According to r2SCAN with spin-orbit coupling, tetragonal BeHgSe₂ in I4̄2d, No. 122 has a split-off energy of the valence edge in r2SCAN of 0.347 eV, a spin splitting at the valence edge in r2SCAN of 16 meV, a linear coefficient of the valence edge's spin splitting in r2SCAN of 0.34 eV Å, a share of Rashba's pattern in the valence edge's spins in r2SCAN of 0.00 % and a share of the valence edge's spins on one axis in r2SCAN of 50 %.